First-principles data

Chlorine atoms randomly occupying silicon lattice sites in RhSi (Pnma, No. 62) (6.0 per 100 lattice sites, or 12% of the Si sites) was studied in PBEsol (remark: a cell changed shape, which a film might not allow), where its typical Cl–Cl nearest-neighbor distance equals 3.27 Å, its typical nearest-neighbor distance from Cl to Si equals 2.93 Å, its typical nearest-neighbor distance from Cl to Rh equals 2.39 Å, its typical Si–Si nearest-neighbor distance equals 2.70 Å, its typical nearest-neighbor distance from Si to Rh equals 2.38 Å and its typical Rh–Rh nearest-neighbor distance equals 2.81 Å.